{"compound": "4H-SiC", "system": "Pd atom occupying a Si lattice site, 4H polytype, charge 0, spin 1, on the hexagonal site of Si, about Cs symmetry, nucleus: Pd with 4 C at 2.03 to 2.10 Å, part of the defect and with the most spin", "method": "PBEsol on HSE06 geometries", "remark": "transition-metal guests' couplings missed their lab check; the ground state is unsure; the orbital term is left out, and may be large", "axial ¹⁰⁵Pd hyperfine coupling b (A∥ = a + 2b) [MHz]": 12.1}